Simulation summary

## SiSn in Pmna, (100) surface, 6.3 Å film, hydrogen-capped
hybrid DFT (HSE06) results
remark: doubtful: it includes the strain energy of another functional's geometry
surface energy relative to the bulk and H2 molecules: 0.155 J/m²